| Crystal | Symmetry | Case | Method | Remark | Maximum PM-phase persistent d-shell moment [μ_B] | Largest instantaneous d-shell magnetic moment [μ_B] | Quasiparticle mass enhancement |
|---|---|---|---|---|---|---|---|
| Co$_{2}$AlGe$_{2}$ | P-3m1 | +2% biaxial strain parallel to (0001) | PBEsol+DMFT | - | 0.078 | 1.329 | 1.260 |
| MgMo2O4 | Fd-3m | - | PBEsol+DMFT | - | 0.404 | 1.775 | 1.501 |
| TlFeS$_{2}$ | C2/m | - | PBEsol+DMFT | not the ground state | 0.680 | 1.948 | 1.642 |
| NiGe$_{2}$ | Pnnm | using the PtGe$_{2}$ cell parameters | PBEsol+DMFT | - | 0.048 | 1.008 | 1.121 |